{"compound": "germanium monotelluride (GeTe)", "space_group": "P6̄m2", "method": "GGA-PBEsol", "computed E_g [eV]": 0.00, "lab value": "GeTe (R3m): optical gap = 0.5 eV"}
{"compound": "zinc-blende GaN", "space_group": "F-43m", "system": "at 3 GPa", "method": "LAK", "computed E_g [eV]": 2.43, "lab value": "GaN (zincblende, F-43m) at ambient pressure: band gap = 3.28 eV"}